DFT results

The reaction O-H* + Ni(iPr-amd)2 → O-Ni(iPr-amd)* + HiPr-amd (first ligand exchange; iPr-amd = N,N'-diisopropylacetamidinato) on α-cristobalite SiO2(101) with 4.9 single silanols per nm² (1.63 nm² cell) was studied in rev-vdW-DF2//r²SCAN+rVV10 (remark: r2SCAN+rVV10 missed its lab check on barriers; a spin crossing wasn't calculated; the path was followed in a higher electronic state; the saddle covers only part of the step), where its activation barrier (from the adsorbed state) equals 0.48 eV, its transition-state energy (relative to the separated reactants) equals -1.43 eV, its reverse barrier (from the adsorbed products) equals -0.08 eV and its overall barrier (largest rise from any state to a later one, desorption included) equals 1.43 eV.